Computed values

## PbO [P4/nmm]
derived from AFQMC on cohesion (with the RPA's size correction) results
electron correlation contribution to the cohesive energy: 2.34 eV atom⁻¹

## NaRbS [P4/nmm]
derived from AFQMC on cohesion (with the RPA's size correction) results
electron correlation contribution to the cohesive energy: 1.03 eV atom⁻¹